DFT results

the Cd2MgSe2Te(11-20) surface (space group P3m1) (film 6.6 angstroms in thickness) was studied in DFT-HSE06, where its theoretical band gap equals 2.59 eV.
Within DFT-HSE06, Cs2InBiI6 (space group R-3) is found to have a theoretical band gap of 1.33 eV.
Within DFT-HSE06, the ScSbTe(100) surface (space group I4/mmm) (film 10.3 angstroms in thickness) is found to have a theoretical band gap of 0.00 eV.
A (10-10)-oriented surface of Y-Ga-Al compound Y6Ga2Al (space group P-62m) (film 6.7 angstroms in thickness) was studied in DFT-HSE06, where its theoretical band gap equals 0.00 eV.